When Bi2TeO6 (space group Cmce) is calculated with HSE06 hybrid DFT, the theoretical energy band gap is 2.84 eV.
When Li11Sr2N5 (space group Cmmm) is calculated with DD-r2SCANH with spin-orbit coupling, the theoretical energy band gap is 2.35 eV.
When C2NS2Cl3 (space group P-1) is calculated with r2SCAN+D4, the theoretical energy band gap is 1.51 eV.
When Ru2ZnB2 (space group I4_1/amd) is calculated with r2SCAN meta-GGA, the theoretical energy band gap is 0.00 eV.